First-principles data

Formula, Space group, Functional, Ratio of a-axis electrical conductivity to relaxation time at 900 K without doping [×10¹⁸ per Ω m s], b-axis electrical conductivity per relaxation time σ/τ of the undoped material at 900 K [×10¹⁸ per Ω m s], "σ_c/τ (undoped, 900 K) [×10¹⁸ per Ω m s]"
orthorhombic K2NiAs2 (potassium nickel arsenide), Cmcm, HSE06+SOC, 0.011, 9.5e-05, 0.0034